Computed values

a mean-field microkinetic model on rev-vdW-DF2 (worse than guessing on published processes) run on AB-type Rh-on-Rh(211) thermal ALD (A = Rh(acac)3, B = Si2H6), doses: 10 Pa for 2 s then 100 Pa for 10 s, with 5 s purges, acac: acetylacetonate (remark: this model missed its lab check; every site acts as a step edge in the model; the model has no sink for the precursor's carbon, so any that stays limits growth; saturation is unsure, as dense layers rebuild the surface; no growth of Rh, with solid Rh3Si4 favoured; that may be false, as this functional puts deposition too far uphill) finished: net number of Rh atoms deposited per unit area per cycle at 300 °C = 0.00 atoms/nm²